## hydroxylated monoclinic HfO₂(1̄11) surface (2.3 terminal OH/nm², 2.3 bridging OH/nm²), surface Hf atom (bonded to 6 O, and to I of the adsorbate; 1.5 Å below the adsorbate-free surface's top heavy atom) beside the adsorbed product of the step O-HfI3* + H2O → O-HfI2(OH)* + HI (earlier: HfI4 binds at O-H and loses I as HI), coverage 0.76 per nm²
HSE06 ΔSCF on r2SCAN+rVV10 geometries results
remark: its lab check passed, but had no case like this; its calibration, in a metal, may not carry over; the product may have lower forms; less sure for a transition metal in a compound
core-level Hf 4f7/2 binding energy (from the vacuum level of the adsorbate-free surface, calibrated to one measured line): 21.61 eV